Simulation summary

With DFT-r2SCAN, we obtain for Na3SnSi3O9F (C2/m) (at 600 K) a κ_lat (a axis) of 1.7 W m⁻¹ K⁻¹, a phonon thermal conductivity along b of 1.6 W m⁻¹ K⁻¹ and a c-axis phonon thermal conductivity kph of 1.8 W m⁻¹ K⁻¹.
With DFT-r2SCAN, we obtain for tetragonal manganese indium aluminum sulfide (MnInAlS4) (I-4) (at 300 kelvin) a phonon frequency below which 50% of the heat is carried of 37 cm-1 and a phonon frequency below which 90% of the heat is carried of 84 cm-1.